{"compound": "La2Th3O9", "space_group": "I-4m2", "method": "HSE06", "magnetic moment per atom [μ_B/atom]": 0.0}
{"compound": "Hg2TaNbS4", "space_group": "Pm", "method": "r2SCAN+rVV10", "magnetic moment per atom [μ_B/atom]": 0.0}